Calculated properties

r²SCAN predicts that ZrTi₂Te₄ (C2/m, No. 12) has a T_Curie of 160 K.